Calculated properties

[DFT (r2SCAN)] MgZrN2 (R-3m, #166): ΔE(VB1–VB2) = 0.00 eV
[r2SCAN+rVV10] C15H13FN2S (P-1, #2): ΔE(VB1–VB2) = 0.10 eV
[r2SCAN+rVV10] C8H16N2O6 (P2_1/c, #14): ΔE(VB1–VB2) = 0.00 eV
[r2SCAN+rVV10] Rb2Zn2Se2S (C2/m, #12): ΔE(VB1–VB2) = 0.28 eV
[DFT (r2SCAN)] Na2SeS (P-6m2, #187): ΔE(VB1–VB2) = 0.00 eV
[DFT (r2SCAN)] Sr3Hf2O7 (Ccce, #68): ΔE(VB1–VB2) = 0.00 eV
[DFT (r2SCAN)] K2(N3)I (P4/mbm, #127): ΔE(VB1–VB2) = 0.00 eV
[DFT (r2SCAN)] CuGaSeS (Cc, #9): ΔE(VB1–VB2) = 0.07 eV